DFT results

amorphous InGaZnO4 (cooled at 270 K/ps), O atom (bonded to 1 In, 1 Ga and 2 Zn; 2.86 Å from the defect) at interstitial H (charge -1; as a hydroxyl; nearest metals In at 2.6 Å, In at 2.7 Å, Ga at 2.8 Å, In at 2.8 Å and In at 3.0 Å) by r²SCAN (remark: not checked against measurements; a learned potential made the glass; metals trap two of the electrons, and in HSE06 such forms are almost never as stable as charge +1; includes a lasting rearrangement of the glass; without the cell's charged background, about 0.2 eV higher per unit of positive charge; with the core hole its sign may differ) → initial-state ΔBE(O 1s) vs. the O mean in the defect-free film 0.04 eV, O 1s binding energy shift without final-state effects, relative to the same atom in the absence of the defect -0.32 eV